First-principles data

We ran DD-r2SCAN on V_Te in ZnTe (F-43m) (net magnetization 1 μB (q = +1), 0 μB (q = 0)) (remark: one charge is never the lowest (negative U); from an extrapolated curve; such values missed their lab check) and found that its E_rel (q = +1, from the q = 0 geometry) is 0.81 eV.